Zr3As4 (space group I-43d); PBEsol; heat of formation: -1.01 eV per atom
ScY6GaN8 (space group P3m1), on the lattice of ScIn6GaN8; PBEsol; calculated VBM–CBM gap: 1.31 eV
ScBiCu2Se4 (space group Amm2); mBEEF (remark: doubtful: it includes the strain energy of another functional's geometry); heat of formation: -0.58 eV per atom
InCsBr3 (space group R-3); r²SCAN; direction-averaged hole mass mh (harmonic mean): 0.606 m0
CoMn2Si (space group F-43m), fixed Mn2CoZn cell; LDA; net spin moment: 0.75 Bohr magnetons per atom
PtLa2As2 (space group P6_3/mmc); N12; mean atomic volume: 24.4 Å³/atom
W3SSe5 (space group Cm); optB88-vdW (remark: doubtful: it includes the strain energy of another functional's geometry); heat of formation: -0.56 eV per atom
InAl4N2As3 (space group I-4m2); r²SCAN; a-axis lattice constant: 3.710 Å; c: 25.71 Å; ρ: 4.464 g cm⁻³; average nearest-neighbor distance: 2.192 Å
UOsGa5 (space group P4/mmm), +3% biaxial strain in the (100) plane; HSE12; density of states within about 0.4 eV of the Fermi energy: 0.271 states/eV per atom; largest local magnetic moment (spin contribution): 2.315 μ_B
Pt2CoPdNi4Si4 (space group Amm2), +1% biaxial strain in the (001) plane; LDA; density of states within about 0.4 eV of the Fermi energy: 0.386 states/eV per atom
Co2FeB (space group Pnma), under biaxial strain of +2.4% in the (010) plane; r²SCAN; distance from Fe to its farthest first-shell neighbor: 2.199 Å; strain perpendicular to the (010) plane: -2.075 %
silver dimolybdate (space group P-1); PBEsol; bulk modulus B0: 58 GPa
Al3CuCo (space group I4mm), fixed RuCuAl3 cell; r²SCAN; net spin moment: 0.18 Bohr magnetons per atom
Cu2B2S3Se (space group Pc), +3% uniaxial strain along [100], other dimensions held; r²SCAN; calculated VBM–CBM gap: 1.87 eV
Mo5Ti3 (space group P4/mmm); HSE03; mean atomic volume: 15.5 Å³/atom
V2CuLaO7Cl (space group P4/mmm); r²SCAN; ρ: 4.848 g cm⁻³; average nearest-neighbor distance: 1.947 Å; a-axis lattice constant: 3.667 Å; c: 11.51 Å; mean bond length between the V site and its 6 nearest neighbours: 1.899 Å